Computed values

| Crystal | Symmetry | Method | Result |
|---|---|---|---|
| CoSb₂O₃I₂ | P1̄ | r2SCAN+U+rVV10 | in-plane electron mass 0.89 m_e; electron effective mass mn* (density of states) 2.2 m_e; CB effective density of states at 300 K 8.2e+19 per cm³; separation between the lowest conduction band and the next one of the same spin 0.22 eV; hole effective mass 1.5 m_e; in-plane effective mass of holes 1.1 m_e |
| Na3BP2 | P21/c | r2SCAN + SOC | spin splitting of the valence band 0.00 meV; valence-band spin-splitting strength αv 0.00 eV Å; spin splitting ΔCB 0.00 meV; k-linear conduction-band spin-splitting coefficient 0.00 eV Å |
| C8H8O3 | Cc | r2SCAN+rVV10 | hole mass along an axis tilted 25° from [101] 5.6 m_e; mh* along b 7.3 m_e; hole mass along an axis tilted 27° from [101̄] 22 m_e |
| orthorhombic AgTaO₃ | - | r²SCAN | CBM effective mass 0.47 m_e |